DFT results

r²SCAN+U shifted to the HSE06 gap run on Ra4Mn3AmO12 [R-3m, #166] finished: lowest photon energy with direct absorption coefficient α_dir ≥ 1 μm⁻¹ = 2.94 eV, calculated absorption edge offset above Eg = 0.14 eV, lowest photon energy with direct absorption coefficient α_dir ≥ 10 μm⁻¹ = 3.58 eV, 589 nm absorption coefficient due to k-conserving transitions = 0.00 per μm, ideal solar conversion efficiency of a 0.5 micron thick PV cell without phonon-assisted absorption = 3.1 %
r²SCAN+U shifted to the HSE06 gap run on K3Mg2NiF9 [P-3m1] finished: lowest photon energy with direct absorption coefficient α_dir ≥ 1 μm⁻¹ = 7.01 eV, calculated absorption edge offset above Eg = 0.40 eV, lowest photon energy with direct absorption coefficient α_dir ≥ 10 μm⁻¹ = 8.18 eV, 589 nm absorption coefficient due to k-conserving transitions = 0.00 per μm, ideal solar conversion efficiency of a 0.5 micron thick PV cell without phonon-assisted absorption = 0.0 %